Calculated properties

Ga1 Rh1 Se3, tin-on-gallium substitution in a sheet, 1 in 4 by DFT-r2SCAN -> lattice parameter a 3.780 Å, lattice constant b 6.449 Å, thickness d from the bottommost to the topmost atom 6.366 Å, mean dopant–neighbour distance over the 4 closest atoms 2.693 Å, relative variation of the area per atom 2.111 %
Mg3Sc2SiO8 (space group Cm) by MACE-MPA-0+D3(BJ) (machine-learned potential) -> ΔE_f -3.19 eV per atom
Nb2Co3Zn2 (space group R-3m), (0001) surface, 12.6 Å film by BLYP -> magnetization M 0.09 Bohr magnetons per atom
(101)-oriented tetragonal Ir1 Ru2 Si3 surface (space group P4/mmm), 8.4 Å film by DFT-r2SCAN -> WF 4.54 eV